First-principles data

Calculations on C1 Cl4 Cu1 Ga1 O1 (P-1, #2) with r2SCAN+rVV10 yield a closest C–O contact distance of 1.13 angstrom, a closest Cu–C contact distance of 1.80 angstrom and a closest Ga–Cl contact distance of 2.14 angstrom.